First-principles data

compound & system & theory & remark & shift of the vacuum level from the unmodified surface, relative to the potential deep in the slab [eV] \\
\hline
F-covered diamond(100) at 15.8 F atoms/nm², starting from the clean (2×1) symmetric-dimer surface & 1.01 nm² surface cell & RPBE//r2SCAN+rVV10 & r2SCAN+rVV10 missed its lab check on level shifts; r2SCAN+rVV10's magnetism here may be an artefact & 1.37 \\